DFT results

Formula, Symmetry, Case, Theory, Result
Hg2SSe, P3m1, "Sb substituting for Hg (next to 1 S and 3 Se), 1 in 16", r2SCAN, ΔE_sub 1.3 eV
VN (110), "F-43m, cubic", film thickness 4.6 Å, LDA, electronic DOS in a window of about ±0.2 eV centered on the Fermi energy 0.937 states/eV per atom
Rh2P, Fm-3m, "neutral Rh vacancy, 24-atom cell, Rh-rich", PET-MAD-S 1.6 (machine-learned potential), E_form 1.9 eV
MgPd2PtN3F3, Pm, -, PET-MAD-S 1.6 (machine-learned potential), atomic volume 13 A^3/atom